reaction Hf(SiH$_3$)$_4$(g) + e⁻ → Hf(SiH$_3$)$_3$(g) + SiH$_3$⁻(g); ωB97M-V//ωB97X-D3(BJ) (remark: not checked against measurements); 0 K thermochemical limit for the reaction: 1.16 eV
amorphous In-Ga-Zn oxide (In:Ga:Zn = 3:1:1), O atom (bonded to 4 In; 3.00 Å from the defect) at an O vacancy holding two H (charge 0; as two H on metals; the missing O was bonded to 2 In and 2 Zn; nearest metals Zn at 1.9 Å, In at 2.2 Å, Zn at 2.5 Å, In at 2.5 Å and Zn at 3.0 Å); DFT (r2SCAN) (remark: such values missed their lab check; a learned potential made the glass); ¹⁷O quadrupolar coupling constant C_Q: 1.54 MHz; EFG asymmetry parameter η: 0.39
the aqueous cleavage of the Si-N bond of Si(OH)-NH at a corner of the cage Si4(NH)6, whose other corners bear H (a cluster model of silicon nitride) by F⁻, 3 further explicit waters, etchant at 1 mol/L, associative path; PBE0-D3(BJ)/SMD//B3LYP-D4 (remark: this method missed its lab check); ΔG(separated reactants → reactant complex) at 25 °C: 9.5 kJ mol⁻¹; ΔG of TS1 for Si-F bond formation at 25 °C with respect to the separate reactants: 47.6 kJ mol⁻¹; G(first intermediate, adduct) − G(separated reactants) at 25 °C: 33.4 kJ mol⁻¹; Gibbs free energy of the second transition state (H transfer) relative to the separated reactants at 25 °C: 46.1 kJ mol⁻¹; relative free energy at 25 °C of the adduct formed as the second intermediate, with the sum of the isolated reactants set to zero: 41.1 kJ mol⁻¹; Gibbs free energy of TS3 (Si-N bond cleavage) relative to the separated reactants at 25 °C: 46.0 kJ mol⁻¹
otherwise H-terminated Si(001)-(2×1), reaction SiH3* + H* → SiH2* + H2(g) (elimination from an adsorbed fragment; the group's H leaves with the other site's H) at the two atoms of one dimer (Si-SiH3 and Si-H), periodic surface cell, 2.36 nm²; HSE06-D3(BJ)//r2SCAN+rVV10 (remark: not checked against measurements); barrier height: 2.75 eV; maximum uphill energy along the full pathway through desorption, from any state to any later one: 2.75 eV
gaseous Zr(MeCp)Me(OMe), name: methoxo(methyl)(methylcyclopentadienyl)zirconium; ωB97M-V//ωB97X-D3(BJ); ΔE for cation relaxation from the neutral equilibrium structure: -0.18 eV; ΔE$_{relax}$ (anion, neutral geometry → anion geometry): -0.03 eV
isolated neutral Zr–Ta atom pair, energies in the center-of-mass system, collision at zero impact parameter, lowest state found; scalar-relativistic CCSD(T) (remark: not checked against measurements; lacks spin-orbit coupling, which matters here); minimum approach distance at an energy of 1 eV: 1.770 angstrom; minimum approach distance at an energy of 3 eV: 1.708 angstrom; minimum approach distance at an energy of 10 eV: 1.580 angstrom; minimum approach distance at an energy of 30 eV: 1.400 angstrom; minimum approach distance at an energy of 100 eV: 1.161 angstrom
BN (F-43m), Ru migration by the interstitial mechanism, path: the lowest for long-range travel, charge +1; DFT (r2SCAN) (remark: a rival form or path lies close; not checked against measurements); pressure derivative of the migration barrier, dE_m/dP: -1.6 Å3; dE_m/dε for in-plane biaxial strain, (001) plane (ε > 0 in tension, min. over orientations): 20 meV/%; strain derivative of the migration barrier for biaxial strain in the (001) plane (tensile positive), maximum over orientations: 114 meV/%; minimum strain derivative of the migration barrier over orientations, uniaxial stress along [110] (tensile strain positive): -126 meV/%; max. dE_m/dε over orientations (uniaxial stress ∥ [110], tensile ε > 0): 174 meV/%
single Si vacancy in the near-interface region of Si$_3$N$_4$ on (001)-oriented Si, interface 2, 9.3 Å deep in Si, site with Si coordination number 4, μ$_e$ at the VBM of Si, Si as the atomic reservoir; HISS (remark: one site in one model; not checked against measurements); E$_f$ (q = -2): 6.91 eV
gas-phase reaction YCl2(NH2) → YCl2 + NH2; r2SCAN-D4//PBE0-D3(BJ) (remark: not checked against measurements); reaction enthalpy for bond cleavage at 298 K: 408.4 kJ mol⁻¹
monoclinic P21/c HfO$_2$ with 6.25% cation-site Gd doping and 1.56% of O sites vacant for charge compensation, Hf$_{30}$Gd$_2$O$_{63}$ SQS supercell, one configuration, matched to the polar phase's (001) plane at +1% biaxial strain, own lowest-energy orientation; r2SCAN+rVV10 (remark: not checked against measurements); smallest pseudocubic lattice constant: 5.087 angstrom; pseudocubic lattice parameter b$_{pc}$, with a$_{pc}$ ≤ b$_{pc}$ ≤ c$_{pc}$: 5.244 angstrom; longest edge of the pseudocubic cell: 5.303 angstrom
hafnium-doped rocksalt Al$_{0.75}$Sc$_{0.25}$N, dopant site fraction 6.25%, compensating cation-vacancy site fraction 2.08%, 0 GPa, Al$_{32}$Sc$_{12}$Hf$_3$N$_{48}$ quasirandom supercell, single configuration; r2SCAN+rVV10; effective coordination number of Al: 5.8; mean bond distance of Al to its bonded neighbours: 2.062 angstrom; effective coordination number of Sc: 5.9; mean bond distance of Sc to its bonded neighbours: 2.164 angstrom; effective coordination number of Hf: 5.9; mean bond distance of Hf to its bonded neighbours: 2.145 angstrom
zinc-blende GaSb (F-43m), Al on Ga's site, neutral, 1e20 defects/cm³; r2SCAN + T-matrix and Boltzmann transport (remark: this method missed its lab check); mean phonon-defect scattering rate at 0.5 THz (mass perturbation only): 0.0070 ns⁻¹; mean phonon-defect scattering rate at 1 THz (mass perturbation only): 0.14 ns⁻¹; mean phonon-defect scattering rate at 1.5 THz (mass perturbation only): 1.9 ns⁻¹; mean phonon-defect scattering rate at 2 THz (mass perturbation only): 9.3 ns⁻¹; mean phonon-defect scattering rate at 3 THz (mass perturbation only): 1.4 ns⁻¹
BrCN⁺ → CN⁺ + Br (gas phase), parent molecule: cyanogen bromide; ωB97M-V//ωB97X-D3(BJ) (remark: not checked against measurements); energy change on dissociation at 0 K: 6.14 eV
aqueous cleavage of the Ge-H bond of GeH(GeH3)2-H (a cluster model of germanium) by two HF, extra explicit H2O: 3, etchant: 1 mol/L, preassociated, pathway: direct, no adduct; LC-ωPBE-D3(BJ)/SMD//B3LYP-D4 (remark: this method missed its lab check; the change with temperature is unreliable; ωB97M-V's barriers for Ge and SiGe are far above those from measured etch rates); per-bond log10 TST rate (rate in s⁻¹) for 1 M preassociated etchant at T = 80 °C: -9.8
4H-SiC (P63mc), Cl on C's site next to interstitial H, 4H polytype, charge +1, C1 symmetry, local vibrational mode: the 2nd highest of 3, a bend or wag of H across its bond to Si; PBEsol at r2SCAN's lattice; harmonic vibrational frequency: 1358 1/cm
monoclinic (P21/c) HfO$_2$ where Sc occupies 6.25% of the cation sites and F occupies 3.12% of the anion sites, 0 GPa, Hf$_{30}$Sc$_2$O$_{62}$F$_2$ quasirandom supercell, single configuration; DFT (LDA); tr(ε^S)/3 (static, relative): 17.1; lowest principal static κ at fixed strain: 14.2; ε$_2$^S (static, ε$_1$^S ≤ ε$_2$^S ≤ ε$_3$^S, principal values): 17.8; largest principal static dielectric constant at fixed strain: 19.3
bare W(110), reaction Mo(NtBu)2(NMe2)2 → Mo(NtBu)2(NMe2)* + NMe2* (Mo(NtBu)2(NMe2)2 = bis(tert-butylimido)bis(dimethylamido)molybdenum) at a full inhibitor layer of acetylacetone (enol) (bound by Hacac → C5H7O2* + ½ H2; 2.7 per nm²), 1.48 nm² cell, gas at 10 Pa; transition-state theory on r2SCAN+rVV10 (remark: not checked against measurements; from a constrained structure, not a true saddle; the final products' energy is unknown; with estimated vibrations); base-10 logarithm of the per-site net rate in s⁻¹ at 150 °C, assuming no competing reactions: -46.1; base-10 logarithm of the per-site net rate in s⁻¹ at 250 °C, assuming no competing reactions: -38.6; base-10 logarithm of the per-site net rate in s⁻¹ at 350 °C, assuming no competing reactions: -33.4
gas-phase dissociative electron attachment e⁻ + GeEt3Cl → GeEt3 + Cl⁻; r2SCAN-D4//ωB97X-D3(BJ) (remark: not checked against measurements); 0 K thermochemical limit for the reaction: 0.89 eV
Cu3 Pt1 (Pm-3m, cubic), superlattice extrinsic SF lying in the (111) plane, 1/3[-1-12] shear on each of two adjacent planes; LDA on r2SCAN geometries (remark: the same calculation in r2SCAN missed its lab check); planar fault energy: 91.9 mJ/m²
wurtzite ZnO (P63mc), N on O's site next to S on O's site, charge -1; DFT (r2SCAN) (remark: such values missed their lab check, which had only other elements); initial-state Zn 2p BE shift vs. pristine bulk (one atom, 1.2 Å from defect center): -0.23 eV; mean initial-state Zn 2p binding energy shift of 2 atoms at 2.5 Å from the defect centre, relative to the pristine crystal: -0.61 eV; initial-state Zn 2p BE shift vs. pristine bulk (one atom, 2.7 Å from defect center): 0.12 eV; initial-state Zn 2p BE shift vs. pristine bulk (one atom, 2.8 Å from defect center): 0.10 eV; initial-state Zn 2p BE shift vs. pristine bulk (one atom, 3.4 Å from defect center): -0.65 eV; initial-state ΔE$_B$(Zn 2p), defective minus perfect crystal, for a single atom 3.6 Å from the defect centre (lower signed value of 2 site types there): -0.40 eV
diamond (Fd-3m) with 1.56% of the C atoms replaced by B (2.8×10²¹ cm⁻³), periodically repeated neutral dopants, lattice constants fixed at the undoped r2SCAN values; DFT (r2SCAN) (remark: not checked against measurements); calculated strain-induced band-gap shift (dopant lattice strain only): -0.011 eV
homogeneous gas-phase protolytic reaction between RhCl(CO)$_2$ and H$_2$O$_2$ producing Rh(OOH)(CO)$_2$ and HCl; transition-state theory with Eckart tunneling on ωB97M-V//ωB97X-D3(BJ) (remark: this method missed its lab check on rates); log10(k$_∞$/cm³ molecule⁻¹ s⁻¹) at 100 °C: -16.9; log10(k$_∞$/cm³ molecule⁻¹ s⁻¹) at 200 °C: -16.4; log10(k$_∞$/cm³ molecule⁻¹ s⁻¹) at 300 °C: -16.0; log10(k$_∞$/cm³ molecule⁻¹ s⁻¹) at 400 °C: -15.7
supported Al_3 cluster on bare InP(110), most stable structure located, not reacted with the substrate; r2SCAN+rVV10 (remark: this method missed its lab check; may include a change of the surface itself; the flat form isn't level); cluster binding energy per atom vs. separated adatoms on the surface (positive = bound): 0.29 eV; dissociation energy for loss of one atom as an isolated adatom: 0.64 eV; E$_f$/atom, referenced to the bulk metal: 0.86 eV; mean adsorption energy per atom relative to free atoms (positive = exothermic): 2.88 eV
atomic F adsorbed on GaN(0001), with three F for every four top Ga atoms, coverage 0.95 per nm²; HSE06-D3//r2SCAN+rVV10 (remark: not checked against measurements; the program warned about an electronic state; a self-trapped state could be lower; the gap nearly closes, so it's sensitive to the cell and method; the slab has an unscreened polarization field; a bond of the surface opens); adsorption energy, defined as E(adsorbate/surface) − E(surface) − E(free adsorbate): -1.77 eV; adsorption energy referenced to half a gas-phase F$_2$ molecule: -1.00 eV